{"compound": "orthorhombic Br5 Ca2 I1 K2", "space_group": "Amm2", "method": "DFT-PBEsol", "static dielectric constant": 7.5}